DFT results

r2SCAN meta-GGA gives an Ag atom occupying a Mg lattice site in Pt6Mg2B (space group Fm-3m) (1 out of 8) a mean density of states in a window of roughly ±0.4 eV centred on EF of 0.514 states/eV per atom. PET-OMAD-S (machine-learned potential) predicts that Hg8Be2Se6TeS3 (space group C2) has a ΔHf of -0.3 eV per atom. HSE06 hybrid DFT gives Li2MgZrSe4 (space group P2/m) (remark: doubtful: it includes the strain energy of another functional's geometry) a ΔHf of -1.5 eV per atom. MACE-MPA-0 (machine-learned potential) predicts that the (110) surface of Sr3BeN2O (space group P4/mmm) (10.6 Å film) has a surface energy γ of 0.5 J m⁻². r2SCAN-L predicts that a neutral native Pt interstitial in PtTiHfS6 (space group P3m1) (36-atom supercell, referenced to the pure elements) (remark: doubtful: it includes the strain energy of another functional's geometry) has a defect formation enthalpy ΔHf of 0.8 eV. SevenNet-0 (machine-learned potential) predicts that the (100) surface plane of TlU2Se6 (space group Immm) (t_film = 3.9 Å) has a surface energy γ of 0.5 J m⁻². DFT-LDA gives MgCa5 (space group P4/mmm) a mean density of states in a window of roughly ±0.2 eV centred on EF of 1.164 states/eV per atom. DFT-LDA gives the (110) surface plane of CuLa3 (space group P4/mmm) (t_film = 5.1 Å) (remark: doubtful: it includes the strain energy of another functional's geometry) a surface energy γ of 0.9 J m⁻². DFT (PBEsol) gives a Sn atom occupying a Nb lattice site in WC-type NbN (space group P-6m2) (1 out of 18) a substitutional energy of 5.0 eV. PET-OMAD-S+D3(BJ) (machine-learned potential) predicts that a neutral vacancy on the S sublattice (site 2 of 5) in Zn6Hg2S5Se3 (space group R3m) (48-atom supercell, referenced to the pure elements) has a defect formation enthalpy ΔHf of 2.4 eV. N12 predicts that a Pb atom occupying a Sn lattice site in SnZr6Mg (space group P-6m2) (1 out of 6) has a mean density of states in a window of roughly ±0.4 eV centred on EF of 0.971 states/eV per atom. OFR2 predicts that Ag substituting for Pd in L12 TiPd3 (space group Pm-3m) (1 in 24) (remark: doubtful: it includes the strain energy of another functional's geometry) has a substitutional energy of 1.4 eV.